Calculated properties

SiO2 glass of ordinary density modelled by the bond-switching method, one H2O molecule
functional: r2SCAN on r2SCAN+rVV10 geometries
remark: not checked against measurements; the glass is a bond-switching model
solution energy at the lowest site (from the free gas, negative if bound, median over 5 cells): -0.41 eV